layered LiNbO$_{2}$
functional: optB88-vdW
theoretical widest gap near the Fermi level: 1.692 eV
theoretical gap between filled and empty levels: 1.692 eV